{"compound": "ZrTi2Ni4As4", "space_group": "Pm", "method": "HSE06+SOC", "S (undoped, τ ∝ 1/DOS, 300 K) [uV/K]": 11, "S (undoped, τ ∝ 1/DOS, 600 K) [uV/K]": 19, "S (undoped, τ ∝ 1/DOS, 900 K) [uV/K]": 27}
{"compound": "LuP3O9", "space_group": "Cc", "method": "r²SCAN", "spontaneous polarization [μC/cm2]": 1.6, "upper bound on the polarization switching barrier [meV atom⁻¹]": 6.6, "upper bound on the polar well depth [meV atom⁻¹]": 6.6, "upper limit on the intrinsic ferroelectric switching field E_sw [MV/cm]": 71.1, "energy difference ΔE (non-polar reference minus polar structure) [meV atom⁻¹]": 6.6}
{"compound": "K3GeO3(NH2)", "space_group": "P-1", "system": "at a temperature of 300 K", "method": "r²SCAN", "cutoff frequency for 50% of the phonon heat transport [cm^-1]": 46, "cutoff frequency for 90% of the phonon heat transport [cm^-1]": 137}
{"compound": "NaYO2", "space_group": "C2/c", "system": "at a temperature of 600 K", "method": "r²SCAN", "phonon thermal conductivity (κ_ph) [W m⁻¹ K⁻¹]": 2.7, "lattice thermal conductivity without isotope scattering [W m⁻¹ K⁻¹]": 2.7, "lattice thermal conductivity including grain-boundary scattering (100 nm grains) [W m⁻¹ K⁻¹]": 2.3, "lattice thermal diffusivity [mm²/s]": 0.94, "heat capacity at constant volume (C_v) [MJ/(m³ K)]": 2.91, "anharmonic phonon line width in % of frequency (heat-capacity-weighted average)": 5.8}